Within r²SCAN, a neutral copper vacancy in AgCuAl (space group Imm2) (cell size N_atoms = 27) is found to have a density of states within about 0.4 eV of the Fermi level of 0.230 states/eV per atom.

Within rVV10, Sn6C5Ge (space group P3m1) is found to have a density of states within about 0.4 eV of the Fermi level of 0.216 states/eV per atom.

Within r²SCAN, Mg2Sc (space group P63/mmc) is found to have a density of states within about 0.4 eV of the Fermi level of 0.974 states/eV per atom.

Within BLYP, an indium dopant on an aluminum site (site 1 of 2) in Al4Hf2C5 (space group R-3m) (8.33% In-doped) is found to have a density of states within about 0.4 eV of the Fermi level of 0.141 states/eV per atom.

Within MS2, Si2GeC (space group P-4m2) is found to have a density of states within about 0.4 eV of the Fermi level of 0.136 states/eV per atom.

A neutral molybdenum-on-ruthenium antisite in MoRu (space group P-6m2) (cell size N_atoms = 36) was studied in PBE, where its density of states within about 0.4 eV of the Fermi level equals 0.993 states/eV per atom.

A palladium dopant on a nickel site (next to 1 Ge, 6 Ni and 6 Si) in ordered NiGe0.25Si0.75 (space group R3) (25% Pd-doped) was studied in LDA, where its density of states within about 0.4 eV of the Fermi level equals 0.399 states/eV per atom.

Ti3CN2 (space group P-3m1) was studied in PBE, where its density of states within about 0.4 eV of the Fermi level equals 0.364 states/eV per atom.

NiFe (space group Cmmm) was studied in PBE, where its density of states within about 0.4 eV of the Fermi level equals 0.884 states/eV per atom, its spin polarisation near the Fermi level equals -51.69 % and its largest spin moment on one atom equals 2.712 μB. Measurements on Fe0.5Ni0.5 (alloy, Fm-3m) find an ordered moment of 2.54 μB (single crystal, for Fe, 300 K, disordered, neutron scattering).

Ga substituting for In (next to 3 As and 1 Sb) in CuPt-ordered In2AsSb (space group R3m) (1 in 14) was studied in PBE, where its density of states within about 0.4 eV of the Fermi level equals 0.048 states/eV per atom.

A bromine dopant on a tellurium site (next to 3 Zr) in ZrTaTe4 (space group P-3m1) (6.25% Br-doped) was studied in r²SCAN, where its density of states within about 0.4 eV of the Fermi level equals 0.473 states/eV per atom.

A lead dopant on an aluminum site in TiCuAl4 (space group I4/mmm) (on 1 of 16 sublattice sites) was studied in PBEsol (remark: doubtful), where its density of states within about 0.4 eV of the Fermi level equals 0.666 states/eV per atom.

Within revPBE, a neutral carbon interstitial in Fe3Co2Al (space group P4/mmm) (cell size N_atoms = 24) is found to have a density of states within about 0.4 eV of the Fermi level of 0.846 states/eV per atom, a spin polarisation near the Fermi level of -51.43 %, a net spin moment of the cell of 38.17 μB and a largest spin moment on one atom of 2.624 μB.

Within r²SCAN+SOC, Nb2CN (space group R-3m) is found to have a density of states within about 0.4 eV of the Fermi level of 0.299 states/eV per atom.

Mg3CuO4 (space group Pm-3m) was studied in LDA, where its density of states within about 0.4 eV of the Fermi level equals 0.161 states/eV per atom.

ordered Ta0.5Nb0.5S1.5Se0.5 (space group P3m1) was studied in PBE+D3(BJ) (remark: doubtful), where its density of states within about 0.4 eV of the Fermi level equals 0.653 states/eV per atom.